Simulation summary

At the RPBE//r²SCAN+rVV10 level, the reaction NH2(surface) + HCl(g) → Cl(surface) + NH3(g) on GaN(10$\bar{1}$0) with one NH$_2$ on each top Ga and one H on each top N, after 6.1 NH$_2$ per nm² are replaced by Cl (0.99 nm² slab cell) (remark: not checked against measurements) shows an average reaction energy from zero to this coverage of -0.84 eV and a mean energy change of the reaction on going from 4.1 nm⁻² to this coverage of -0.53 eV.
According to rev-vdW-DF2//r²SCAN+rVV10, the reaction OH(surface) + 1/2 F2(g) → F(surface) + 1/2 O2(g) + 1/2 H2(g) on Si(111), with one OH on each top Si atom, after replacing 7.8 OH per nm² by F (1.15 nm² cell) (remark: r2SCAN+rVV10 missed its lab check on metals) has an average reaction energy from zero to this coverage of -0.56 eV.
At the rev-vdW-DF2//r²SCAN+rVV10 level, the reaction H2S(g) → S(surface) + H2(g) on bare TiN(100) following sulfur adsorption, 8.4 × 10¹⁴ cm⁻² S added (0.71 nm² slab cell) (remark: not checked against measurements; a rebuilt layer, which a real surface needn't reach; the slab may be too thin) shows an average reaction energy from zero to this coverage of -0.38 eV.
At the r²SCAN+rVV10 level, the reaction H(surface) + HBr(g) → Br(surface) + H2(g) on Ge(110):H, one H on each top Ge atom, after substituting Br for 2.2 H per nm² (1.36 nm² slab cell) (remark: this method missed its lab check on metals) shows an average reaction energy from zero to this coverage of -0.90 eV and a mean energy change of the reaction on going from 0.7 nm⁻² to this coverage of -0.90 eV.
According to r²SCAN+rVV10, the reaction N(surface) + 3/2 F2(g) → 3 F(surface) + 1/2 N2(g) on initially clean (100) surface of ZrN after 2.4 N per nm² have each been replaced by 3 F (0.84 nm² slab cell) (remark: not checked against measurements) has an average reaction energy from zero to this coverage of -12.16 eV.
At the rev-vdW-DF2//r²SCAN+rVV10 level, the reaction 1/2 O2(g) → O(surface) on initially clean Ta(110) after adsorption of 3.3 O atoms per nm² (0.92 nm² slab cell) (remark: r2SCAN+rVV10 missed its lab check) shows an average reaction energy from zero to this coverage of -5.12 eV and a mean energy change of the reaction on going from 1.1 nm⁻² to this coverage of -5.16 eV.
At the r²SCAN+rVV10 level, the reaction O(surface) + 1/2 S2(g) → S(surface) + 1/2 O2(g) on initially bare α-MoO3(010), after replacing 3.1 O per nm² by S (1.29 nm² cell) (remark: not checked against measurements; the slab may be too thin) shows an average reaction energy from zero to this coverage of 1.54 eV.
According to rev-vdW-DF2//r²SCAN+rVV10, the reaction 1/2 F2(g) → F(surface) on bare AlN(10$\bar{1}$0) following fluorine adsorption, 6.5 × 10¹⁴ cm⁻² F added (0.93 nm² slab cell) (remark: not checked against measurements; a rebuilt layer, which a real surface needn't reach) has a mean energy change of the reaction on going from 4.3 nm⁻² to this coverage of -5.26 eV.
According to rev-vdW-DF2//r²SCAN+rVV10, the reaction O(surface) + 2 HF(g) → 2 F(surface) + H2O(g) on initially bare rutile SnO2(110), after replacing 1.6 O per nm² by 2 F each (1.29 nm² cell) (remark: not checked against measurements; sensitive to the slab's thickness) has an average reaction energy from zero to this coverage of -1.84 eV and a mean energy change of the reaction on going from 0.8 nm⁻² to this coverage of -1.88 eV.
At the r²SCAN+rVV10 level, the reaction O(g) → O(surface) on Si$_{0.5}$Ge$_{0.5}$(100)-p(2×2) buckled dimers + 3.3 O/nm² (adsorbed on the bare surface) (1.23 nm² slab cell) (remark: this method missed its lab check on metals; a rebuilt layer, which a real surface needn't reach; one random arrangement of the alloy) shows an average reaction energy from zero to this coverage of -6.83 eV.
According to r²SCAN+rVV10, the reaction H(surface) + 1/2 Cl2(g) → Cl(surface) + 1/2 H2(g) on 4H-SiC(0001), with one H on each top Si atom, after replacing 12.2 H per nm² by Cl (0.98 nm² cell) (remark: this method missed its lab check on metals; a rebuilt layer, which a real surface needn't reach; on the hexagonally stacked one of this polytype's two terraces) has an average reaction energy from zero to this coverage of -1.47 eV.
According to r²SCAN+rVV10, the reaction HF(g) → HF(surface, split or whole) on fluorinated anatase TiO2(101), with 5.2 terminal F and 5.2 bridging F per nm², after adsorbing 5.2 HF per nm² (1.16 nm² slab cell) (remark: not checked against measurements; a rebuilt layer, which a real surface needn't reach) has an average reaction energy from zero to this coverage of -0.78 eV and a mean energy change of the reaction on going from 3.4 nm⁻² to this coverage of -0.74 eV.
At the RPBE//r²SCAN+rVV10 level, the reaction O(surface) + H2S(g) → S(surface) + H2O(g) on initially bare amorphous-phase Al$_2$O$_3$ with 2.7 × 10¹⁴ S atoms/cm² incorporated in place of O (1.11 nm² slab cell) (remark: not checked against measurements; a rebuilt layer, which a real surface needn't reach; one patch of a glass that a learned potential made) shows an average reaction energy from zero to this coverage of 0.12 eV and a mean energy change of the reaction on going from 0.9 nm⁻² to this coverage of 0.08 eV.
At the rev-vdW-DF2//r²SCAN+rVV10 level, the reaction HF(g) → F(surface) + 1/2 H2(g) on initially bare Ru(10-10), after adsorbing 13.1 F per nm² (0.92 nm² cell) (remark: r2SCAN+rVV10 missed its lab check; r2SCAN+rVV10's magnetism here may be an artefact) shows an average reaction energy from zero to this coverage of -0.28 eV.
At the HSE06//r²SCAN+rVV10 level, the reaction O(surface) + F2(g) → 2 F(surface) + 1/2 O2(g) on F-substituted TiO$_2$-terminated tetragonal SrTiO$_3$(001), initially bare, with 9.9 O per nm² each swapped for 2 F (1.21 nm² slab cell) (remark: not checked against measurements; a rebuilt layer, which a real surface needn't reach; the slab may be too thin) shows an average reaction energy from zero to this coverage of -5.27 eV.
At the HSE06//r²SCAN+rVV10 level, the reaction N(surface) + 3 HBr(g) → 3 Br(surface) + NH3(g) on reconstructed bare β-Si$_3$N$_4$(0001) after substitution of Br for N (4.0 N sites per nm², 3 Br per site) (1.50 nm² slab cell) (remark: not checked against measurements; a rebuilt layer, which a real surface needn't reach; its edge-sharing tetrahedra may be unusually reactive) shows an average reaction energy from zero to this coverage of -2.66 eV and a mean energy change of the reaction on going from 2.7 nm⁻² to this coverage of 1.00 eV.
According to RPBE//r²SCAN+rVV10, the reaction HBr(g) → HBr(surface, split or whole) on HBr-covered Cu$_2$O(111) (4.8 HBr/nm², initially bare) (1.24 nm² slab cell) (remark: not checked against measurements; a rebuilt layer, which a real surface needn't reach) has an average reaction energy from zero to this coverage of -1.36 eV and a mean energy change of the reaction on going from 2.4 nm⁻² to this coverage of -1.04 eV.
At the RPBE//r²SCAN+rVV10 level, the reaction 1/2 O2(g) → O(surface) on initially clean Pd(111) after adsorption of 5.1 O atoms per nm² (0.79 nm² slab cell) (remark: r2SCAN+rVV10 missed its lab check; a rebuilt layer, which a real surface needn't reach; its electronic state is in doubt; r2SCAN+rVV10's magnetism here may be an artefact) shows an average reaction energy from zero to this coverage of -0.75 eV and a mean energy change of the reaction on going from 3.8 nm⁻² to this coverage of -0.37 eV.
At the rev-vdW-DF2//r²SCAN+rVV10 level, the reaction 1/2 H2(g) → H(surface) on WZ-ZnO(10$\bar{1}$0) (clean surface + 8.9 H_ads per nm²) (1.34 nm² slab cell) (remark: not checked against measurements) shows a mean energy change of the reaction on going from 6.0 nm⁻² to this coverage of -0.23 eV.
According to r²SCAN+rVV10, the reaction 1/2 O2(g) → O(surface) on initially bare GaAs(110), after adsorbing 2.2 O per nm² (1.35 nm² cell) (remark: this method missed its lab check on metals; a rebuilt layer, which a real surface needn't reach) has an average reaction energy from zero to this coverage of -2.56 eV and a mean energy change of the reaction on going from 0.7 nm⁻² to this coverage of -2.97 eV.
At the r²SCAN+rVV10 level, the reaction 1/2 Cl2(g) → Cl(surface) on W(110), with half a layer of O in threefold hollows (2×1), after adsorbing 3.5 Cl per nm² (1.13 nm² cell) (remark: this method missed its lab check) shows an average reaction energy from zero to this coverage of -2.65 eV.
According to r²SCAN+rVV10, the reaction 1/2 Cl2(g) → Cl(surface) on initially clean Au(111) after adsorption of 6.9 Cl atoms per nm² (0.87 nm² slab cell) (remark: this method missed its lab check; a rebuilt layer, which a real surface needn't reach) has an average reaction energy from zero to this coverage of -1.20 eV and a mean energy change of the reaction on going from 4.6 nm⁻² to this coverage of -1.04 eV.
At the RPBE//r²SCAN+rVV10 level, the reaction F(g) → F(surface) on F/O/Ir(111) with θ_O = 0.25 ML (fcc, 2×2) and 11.8 F nm⁻² (1.02 nm² slab cell) (remark: r2SCAN+rVV10 missed its lab check; a rebuilt layer, which a real surface needn't reach; r2SCAN+rVV10's magnetism here may be an artefact) shows an average reaction energy from zero to this coverage of -2.80 eV.
According to rev-vdW-DF2//r²SCAN+rVV10, the reaction F(g) → F(surface) on initially clean Nb(110) after adsorption of 19.6 F atoms per nm² (0.92 nm² slab cell) (remark: r2SCAN+rVV10 missed its lab check; a rebuilt layer, which a real surface needn't reach) has an average reaction energy from zero to this coverage of -5.51 eV.
According to RPBE//r²SCAN+rVV10, the reaction Br(g) → Br(surface) on rearranged form of bare C54-TiSi$_2$(001), after adsorbing 0.6 Br per nm² (1.57 nm² slab cell) (remark: not checked against measurements; a rebuilt layer, which a real surface needn't reach) has an average reaction energy from zero to this coverage of -2.76 eV.
At the r²SCAN+rVV10 level, the reaction HCl(g) → HCl(surface, split or whole) on initially bare diamond(100), with symmetric dimers (2×1), after adsorbing 7.9 HCl per nm² (1.01 nm² slab cell) (remark: this method missed its lab check on metals; r2SCAN+rVV10's magnetism here may be an artefact) shows an average reaction energy from zero to this coverage of -3.28 eV and a mean energy change of the reaction on going from 4.0 nm⁻² to this coverage of -3.10 eV.
According to r²SCAN+rVV10, the reaction NH3(g) → N(surface) + 3/2 H2(g) on initially bare CoSi2(111), ending in a Si-Co-Si trilayer, after adsorbing 3.6 N per nm² (1.10 nm² cell) (remark: not checked against measurements; a rebuilt layer, which a real surface needn't reach; this coverage is unstable against its neighbours, or a lower structure was missed) has an average reaction energy from zero to this coverage of 0.50 eV.
At the HSE06//r²SCAN+rVV10 level, the reaction HCl(g) → HCl(surface, split or whole) on initially clean m-WO$_3$(001) with an adsorbed HCl density of 5.5 × 10¹⁴ cm⁻² (1.08 nm² slab cell) (remark: not checked against measurements) shows an average reaction energy from zero to this coverage of -0.46 eV and a mean energy change of the reaction on going from 3.7 nm⁻² to this coverage of -0.53 eV.
At the rev-vdW-DF2//r²SCAN+rVV10 level, the reaction NH3(g) → N(surface) + 3/2 H2(g) on initially clean Ag(111) after adsorption of 3.5 N atoms per nm² (0.86 nm² slab cell) (remark: r2SCAN+rVV10 missed its lab check; a rebuilt layer, which a real surface needn't reach) shows an average reaction energy from zero to this coverage of 3.57 eV.
According to HSE06//r²SCAN+rVV10, the reaction HCl(g) → Cl(surface) + 1/2 H2(g) on initially bare In0.5Ga0.5As(110), after adsorbing 16.5 Cl per nm² (1.46 nm² cell) (remark: r2SCAN+rVV10 missed its lab check on metals; a rebuilt layer, which a real surface needn't reach; the alloy is an ordered stand-in) has an average reaction energy from zero to this coverage of -0.35 eV.
At the RPBE//r²SCAN+rVV10 level, the reaction HF(g) → HF(surface, split or whole) on restructured α-cristobalite-phase SiO$_2$(101) with NH$_2$ present, after adsorbing 3.7 HF per square nanometre (1.63 nm² slab cell) (remark: not checked against measurements; the surface is metastable, as it has a lower form) shows an average reaction energy from zero to this coverage of -0.96 eV and a mean energy change of the reaction on going from 2.5 nm⁻² to this coverage of -0.80 eV.
According to rev-vdW-DF2//r²SCAN+rVV10, the reaction HBr(g) → Br(surface) + 1/2 H2(g) on initially bare InP(110), after adsorbing 8.2 Br per nm² (1.47 nm² cell) (remark: r2SCAN+rVV10 missed its lab check on metals; a rebuilt layer, which a real surface needn't reach) has an average reaction energy from zero to this coverage of -0.98 eV.